the gas-phase dissociative ionization e⁻ + HfCl4(thf) → HfCl3(thf)⁺ + Cl + 2 e⁻, thf: tetrahydrofuran by B2GP-PLYP-D3(BJ)//ωB97X-D3(BJ) (remark: not checked against measurements) -> Eth (thermochemical, 0 K) 10.48 eV